orthorhombic Ca<sub>5</sub>LaPd<sub>6</sub> in Cmmm, no. 65 | r²SCAN | net magnetization 0.0 μ_B/atom
hexagonal KAgTe in P6<sub>3</sub>/mmc, no. 194 | HSE | theoretical energy gap 1.4 eV